Simulation summary

[DFT-LDA] Li2CdSiSe4 [I-4], +2.4% biaxial strain in the (001) plane: hole effective mass m_h* harmonically averaged over directions = 0.785 m0
[GFN1-xTB (tight binding)] Si5GeN8 [#9], -1.6% uniaxial strain along [100]: hole effective mass m_h* harmonically averaged over directions = 2.412 m0, total energy per atom referenced to zero strain = 2.039 meV atom⁻¹, σ (uniaxial, tension positive) = -3.470 GPa
[GGA-PBEsol] Al2AsSb [#115]: hole effective mass m_h* harmonically averaged over directions = 0.188 m0, Hill shear modulus = 33.38 GPa, VRH Young's modulus = 84.89 GPa, C11 = 113.1 GPa, C12 = 26.36 GPa
[DFT-LDA] Cd6SeSTe4 [#143], +2.4% uniaxial strain along [1-100], other dimensions held (remark: doubtful: the gap is so narrow that the bands may be inverted): hole effective mass m_h* harmonically averaged over directions = 0.120 m0
[optB88-vdW] PbHfO2S [#123], at 15 GPa (remark: doubtful): hole effective mass m_h* harmonically averaged over directions = 0.183 m0
[GGA-PBE] NaAuO2 (sodium gold oxide) [#2], on the lattice of NaMnO2: hole effective mass m_h* harmonically averaged over directions = 2.177 m0
[vdW-DF-C09] Sn2SSe [#31], +1% uniaxial strain along [001], other dimensions held: hole effective mass m_h* harmonically averaged over directions = 0.268 m0
[rSCAN] Pb3F5Cl [#36], at 4.5 GPa: hole effective mass m_h* harmonically averaged over directions = 3.985 m0